Simulation summary

| compound | case | method | remark | segregation energy at the most stable site, relative to the most stable site in bulk Ru (negative = bound) [eV] |
|---|---|---|---|---|
| Mn at the Σ7 (21-30)[0001] symmetric tilt grain boundary in hcp Ru | 1.64 solute atoms per nm² | r²SCAN | this method missed its lab check | -0.72 |